First-principles data

LDA run on ordered Mg₀.₅Zn₀.₅Se (R3m, rhombohedral) finished: directional harmonic mean hole mass ⟨1/mh*⟩⁻¹ = 0.332 m_e